[G0W0@ωB97X-D3(BJ)//ωB97X-D3(BJ)] gaseous CH2NMe2, name: dimethylaminomethyl radical (remark: not checked against measurements): binding energy of occupied level 7 counted down from the HOMO, degenerate levels counted once = 14.3 eV, binding energy of occupied level 8 counted down from the HOMO, degenerate levels counted once = 15.9 eV, binding energy of occupied level 9 counted down from the HOMO, degenerate levels counted once = 16.3 eV, binding energy of occupied level 10 counted down from the HOMO, degenerate levels counted once = 16.5 eV, binding energy of occupied level 11 counted down from the HOMO, degenerate levels counted once = 19.2 eV, binding energy of occupied level 12 counted down from the HOMO, degenerate levels counted once = 19.7 eV
[HSE06 on r2SCAN geometries] magnesium-doped germanium (Fd-3m) with a substitutional dopant concentration of 6.8×10²⁰ cm⁻³ (1.56 at.%), regularly spaced neutral dopants, constrained to the pristine r2SCAN cell, no SO coupling, CBM assigned to the L point (remark: this method missed its lab check; the band edge that is followed isn't the host's outermost in this method): calculated doping-induced change in the separation of the host-like conduction and valence band edges = -0.185 eV